First-principles data

| formula | space group | case | method | remark | maximum S²σ/τ at 300 K [×10¹⁰ W/(m K² s)] | maximum S²σ/τ at 600 K [×10¹⁰ W/(m K² s)] | maximum S²σ/τ at 900 K [×10¹⁰ W/(m K² s)] |
|---|---|---|---|---|---|---|---|
| orthorhombic Cu2 Rb1 S4 V1 | Ama2 | hole carriers | r²SCAN with spin–orbit coupling | The undoped crystal's own electrons and holes change the coefficient by 10 μV/K or more up to 10¹⁸ per cm³ at 900 K, and the second set's often at heavier doping and lower temperature too. Those values hang on the gap, and on giving electrons and holes the same relaxation time. r2SCAN usually makes a gap too narrow. HSE06 gives these bands a gap of 2.13 eV | 20 | 35 | 40 |